Compound	Symmetry	Case	Functional	Result
CdSnF₆	Fm-3m	-	r2SCAN0	computed minimum vertical band gap 7.287 eV
Na4Br2IClF4	Amm2	-	DD-PBE0	computed minimum vertical band gap 4.986 eV
Sc₂InN₃	Immm	-	DFT (LDA)	computed minimum vertical band gap 1.557 eV
CaMgO₂	Pmmn	-	DD-RSH-CAM	computed minimum vertical band gap 7.588 eV
K₂MgSiS₄	I-42m	-	r2SCAN+D3(BJ)-ATM	computed minimum vertical band gap 4.257 eV
Sr₂NH	R3m	on the lattice of Ba2NH	DFT-HSE06	computed minimum vertical band gap 2.760 eV
NaAgYInI₆	R3	-2% biaxial strain in the (0001) plane	MN15	computed minimum vertical band gap 4.780 eV
Hf₂ZrS₃Se₃	P3m1	-	rVV10	computed minimum vertical band gap 0.889 eV
MgCdSeTe	R3m	at 2 GPa	DFT-HSE06	computed minimum vertical band gap 1.885 eV
InSbS₄	P2/m	-0.5% uniaxial strain along [010]	DFT (LDA)	computed minimum vertical band gap 0.628 eV
AgMgCuS₂	Pccm	at 1.5 GPa	DD-RSH-CAM	computed minimum vertical band gap 3.661 eV
BaSeWO₆	P3	-	DFT-PBEsol	computed minimum vertical band gap 3.488 eV
Li₃Hg₂In₃Te₈	P-4	-	PBE0	computed minimum vertical band gap 2.202 eV
SiSe₂	Ibam	at 8 GPa	HSE06+D3	computed minimum vertical band gap 2.484 eV
AuIrS₂	R-3m	+1% uniaxial strain along [0001]	DFT-HSE06	computed minimum vertical band gap 2.515 eV; energy relative to the unstrained structure 1.560 meV atom⁻¹; uniaxial stress (+ tensile, − compressive) 2.611 GPa
MgZnSe₂	P-4m2	at 3 GPa	WC	computed minimum vertical band gap 1.903 eV